Within PBE, rock-salt HfC (space group Fm-3m) (-1% biaxial strain in the (001) plane) is found to have a density of states within about 0.2 eV of the Fermi level of 0.137 states/eV per atom, an energy relative to the unstrained cell of 4.550 meV/atom and a mean in-plane stress, positive in tension of -6.016 GPa.
Within GFN1-xTB (tight binding), InGa$_{2}$P$_{3}$ (indium gallium phosphide) (space group I$\bar{4}$m2) (uniaxial strain ε = -1.2% along [100]) is found to have a volume of 23.3 Å³ per atom.